First-principles data

We ran r²SCAN+rVV10 on ScAlTeO6 [#102] and found that its density is 5.13 g/cm³, its energy above competing phases is 48 meV/atom and its cohesive energy is 5.62 eV/atom.
When HgMo2Te4 [#166] is calculated with r²SCAN+rVV10, the density is 8.10 g/cm³, the energy above competing phases is 15 meV/atom and the cohesive energy is 3.47 eV/atom.
We ran BEEF-vdW on ScHf3Co2 [#227] and found that its density is 10.65 g/cm³, its energy above competing phases is 48 meV/atom and its states at Fermi level is 0.96 per eV per atom.
We ran r2SCAN on CaCoP [#62] and found that its density is 3.94 g/cm³, its energy above competing phases is 143 meV/atom, its cohesive energy is 4.17 eV/atom and its states at Fermi level is 0.22 per eV per atom.
When Ge3Nb14N12 [#187] is calculated with PBEsol, the density is 8.38 g/cm³, the energy above competing phases is 84 meV/atom and the states at Fermi level is 0.32 per eV per atom.
When NdSm2Ta3O12 [#15] is calculated with r2SCAN, the density is 8.36 g/cm³ and the energy above competing phases is 5 meV/atom.
When Hf2ZrC2OF [#160] is calculated with r2SCAN, the density is 9.76 g/cm³, the cohesive energy is 7.39 eV/atom and the states at Fermi level is 0.154 per eV per atom.
When MgHfAs2 [#141] is calculated with r2SCAN, the density is 7.19 g/cm³, the cohesive energy is 4.38 eV/atom and the states at Fermi level is 0.073 per eV per atom.